Simulation summary

Compound; Space group; Functional; Calculated band gap [eV]; experimental value
Cr2O3; R-3c; B3LYP; 4.60; band gap = 3.3 eV (mostly optical)